CoNiSi2 in P4mm (on the lattice of PtNiSi2) was studied in PBEsol+SOC, where its net magnetic moment μ equals 0.08 μB/atom.
Within HSE06 hybrid DFT, Ni5Mo in P-62m is found to have a bulk elastic modulus of 241 GPa.
Within r2SCAN meta-GGA, B2Al2N3As in Pmm2 is found to have a mass density of 4.007 g/cm^3, a mean nearest-neighbour distance of 1.755 angstrom, an a-axis lattice constant of 2.812 angstrom, a unit cell dimension b of 3.078 angstrom, a unit cell dimension c of 9.219 angstrom and a mean radius of the first coordination shell around the boron site of 1.675 angstrom.
Al2NbHf3C2 in P3m1 was studied in r2SCAN meta-GGA, where its mass density equals 9.182 g/cm^3, its mean nearest-neighbour distance equals 2.414 angstrom, its a-axis lattice constant equals 3.213 angstrom, its unit cell dimension c equals 14.29 angstrom and its average distance from the Nb site to its 3 nearest neighbors equals 2.222 angstrom.
VSeBr in P21/m (at 2 GPa) was studied in MN15-L, where its net magnetic moment μ equals 0.67 μB/atom.
TiZrGe in I4/mmm was studied in HSE06 hybrid DFT, where its density of states N(E) averaged over approximately EF ± 0.2 eV equals 0.772 states/eV per atom.
Nb3V2 in Fmmm was studied in r2SCAN meta-GGA (remark: doubtful: it relaxed to a cell whose proportions differ from the given one's by over 8%), where its density of states N(E) averaged over approximately EF ± 0.4 eV equals 1.408 states/eV per atom and its maximum zone-centre vibrational frequency of the computational cell equals 238.4 cm^-1.
Within GAM, YAg4Zn2 in I4/mmm is found to have a calculated energy gap of 0.00 eV.
HfTaGaC in P-3m1 was studied in HSE06 hybrid DFT, where its bulk elastic modulus equals 179 GPa.
Within DFT-LDA, SnZnCu2S2TeSe in Cm is found to have a volume per atom of 21.7 Å³/atom.
BiBa4AsO8 in Cmmm was studied in HSE06 hybrid DFT, where its a-axis lattice constant equals 5.844 angstrom, its unit cell dimension b equals 13.47 angstrom, its unit cell dimension c equals 5.915 angstrom, its mass density equals 6.856 g/cm^3, its mean nearest-neighbour distance equals 2.188 angstrom and its shortest Bi–neighbor distance in the first coordination shell equals 2.302 angstrom.
Within DFT (PBEsol), InCu2Ca in P4/mmm is found to have a density of states N(E) averaged over approximately EF ± 0.2 eV of 0.400 states/eV per atom, a Fermi velocity averaged over the Fermi surface of 7.446 10⁵ m/s, a G_VRH of 27.37 GPa, a modulus of elasticity (Hill average) of 71.98 GPa, a second-order elastic constant C11 of 108.9 GPa and a second-order elastic constant C12 of 40.92 GPa.
In2S2BrI in Cm was studied in r2SCAN+D3(BJ), where its lowest ω_opt(Γ) (< 0 if imaginary) equals 29.49 cm^-1.
NaAuS3 in C2/c was studied in DFT (PBEsol), where its formation energy per atom equals -0.35 eV/atom.
In2Al2P2AsSb in P1 was studied in DFT (PBEsol) (remark: doubtful), where its static dielectric constant ε0 equals 14.0.
Within r2SCAN+rVV10, Sc2Sr3O6 in I4/mmm (biaxially strained by -2.4% in the (001) plane) is found to have a volume per atom of 14.4 Å³/atom.